DFT results

NH-terminated TiN(111) (1 ML of NH on the sites of the next N layer), Ti atom (in C6H18N3Ti; bonded to 3 N, and to 3 N of the surface) of the adsorbed product of the step N-Ti(NEtMe)3* + NH3 → N-Ti(NH2)(NEtMe)2* + HNEtMe (earlier: Ti(NEtMe)4 binds at N-H and loses NEtMe as HNEtMe), θ = 1.08 nm⁻²
functional: r²SCAN ΔSCF on r²SCAN+rVV10 geometries
remark: its lab check passed, but had no case like this; an idealized termination; its calibration, in a metal, may not carry over; the product may have lower forms; less sure for a transition metal in a compound
BE(Ti 2p3/2) relative to the Fermi edge with single-line experimental calibration: 455.82 eV

clean C54 TiSi2(001) surface, surface Ti atom (bonded to 7 Si, and to Br of the adsorbate; level with the adsorbate-free surface's top heavy atom) beside adsorbed atomic Br, θ = 0.64 nm⁻²
functional: r²SCAN ΔSCF on r²SCAN+rVV10 geometries
remark: its lab check passed, but had no case like this; the thin slab distorts; the surface is metastable, as it has a lower form; includes a rearrangement of the slab; its calibration, in a metal, may not carry over; a bond of the surface opens
BE(Ti 2p3/2) relative to the Fermi edge with single-line experimental calibration: 454.01 eV

hydroxylated anatase TiO2(001) slab with 4.7 terminally bound OH per nm² of surface, surface Ti atom (bonded to 6 O; 1.4 Å below the adsorbate-free surface's top heavy atom; one of 2 alike) beside intact adsorbed butanal, θ = 0.78 nm⁻²
functional: r²SCAN ΔSCF on r²SCAN+rVV10 geometries
remark: the real surface's full reconstruction is left out; its calibration, in a metal, may not carry over; at best metastable, as a reacted form is lower; a bond of the surface opens; less sure for a transition metal in a compound
Ti 2p3/2 binding energy (referenced to the vacuum level of the adsorbate-free surface, calibrated to one measured line): 463.59 eV